Crystal, System, Method, Remark, Segregation energy from the film's middle (negative if favorable) [eV per Ge]
"slab model of the monoclinic ZrO₂ (1̄11) surface (P21/c, free-standing, 6 cation layers)", "bare, doped with 1 Ge for Zr per 44 Å² cell, dopants in the second cation layer", LDA on r²SCAN+rVV10 geometries, the same calculation in r2SCAN+rVV10 missed its lab check, -0.050